Simulation summary

1. InAuSb (space group #216), (110) surface, 7.1 Å film: DFT (r2SCAN) (remark: doubtful) density of states within about 0.2 eV of the Fermi level 0.422 states/eV per atom
2. CoRu₂Mo (space group #187), (11-20) surface, 8.1 Å film: DFT (PBEsol) density of states within about 0.2 eV of the Fermi level 1.177 states/eV per atom, spin polarisation near the Fermi level -15.63 %, largest spin moment on one atom 1.693 μB
3. AlCr₄Te₈ (space group #216), (001) surface, 11.1 Å film: DFT (r2SCAN) density of states within about 0.2 eV of the Fermi level 0.224 states/eV per atom, spin polarisation near the Fermi level 66.81 %, largest spin moment on one atom 3.267 μB
4. Zn₂La₃ (space group #139), (101) surface, 11.0 Å film: HISS density of states within about 0.2 eV of the Fermi level 0.807 states/eV per atom
5. NbZr₂Hf₂N₅ (space group #107), (110) surface, 9.0 Å film: r2SCAN+SOC density of states within about 0.2 eV of the Fermi level 0.247 states/eV per atom
6. MoPd2 (space group R-3m), (0001) surface, 6.7 Å film: MS-B86bl density of states within about 0.2 eV of the Fermi level 1.060 states/eV per atom
7. Nb₂TiGe₂ (space group #127): DFT (r2SCAN) density of states within about 0.2 eV of the Fermi level 0.310 states/eV per atom
8. Mo₂W₄C₃ (space group #8), (010) surface, 18.0 Å film: DFT (r2SCAN) density of states within about 0.2 eV of the Fermi level 0.604 states/eV per atom